## CuF₃ (space group No. 227)
r²SCAN results
compression modulus: 62 GPa

## Cu16Zn8ThGe7S32 (space group P-42m)
B3LYP results
D_calc: 4.24 g/cm3
E_hull (compound itself excluded from the hull): 29 meV/atom

## La5Ge3 (space group P63/mcm)
r2SCAN+rVV10 results
remark: the magnetic order is undecided
maximum local magnetic moment: 0.15 Bohr magnetons
volume magnetization μ0M: 0.07 T
magnitude of the spin polarization at the Fermi level: 28 %

## Mg2Te3O8 (space group C2/c)
r²SCAN results
ΔEf: -1.7 eV/atom

## CdZrO3 (space group Pna21)
r²SCAN results
D_calc: 6.61 g/cm3
cohesive energy (E_coh): 5.77 eV/atom

## W₃F₁₆ (space group No. 2)
r2SCAN+rVV10 results
volume per atom: 13 A^3/atom

## Pt₄Si (space group No. 65), (0 1 0)-oriented surface
r²SCAN results
surface energy: 1.7 J m-2

## Cu₂₉S₄ (space group No. 99)
r2SCAN+rVV10 results
volume per atom: 13 A^3/atom

## Y₂CClF (space group No. 160)
r2SCAN+rVV10 results
magnetic moment per atom: 0.0 Bohr magnetons per atom

## Pt₃Al₇ (space group No. 229)
r²SCAN results
ΔEf: -0.8 eV/atom

## KY₃H₂F₈ (space group No. 216)
HSE06 results
volume per atom: 14 A^3/atom

## Ca2Hg5Cd5O10(OH)2Cl2 (space group R3m)
HSE06+D3 results
magnetic moment per atom: 0.0 Bohr magnetons per atom

## ScTiC (space group F-43m)
r²SCAN results
D_calc: 3.79 g/cm3
E_hull (compound itself excluded from the hull): 85 meV/atom
cohesive energy (E_coh): 6.06 eV/atom
N(EF): 0.71 per eV per atom

## ZnInSnN₃ (space group No. 9), (1 0 0)-oriented surface
r2SCAN+rVV10 results
remark: may be polar
surface energy: 1.8 J m-2

## MgFeGe₂O₆ (space group No. 15)
r2SCAN+U results
compression modulus: 132 GPa

## SrMg₆Zn₃ (space group No. 11)
r²SCAN results
volume per atom: 22 A^3/atom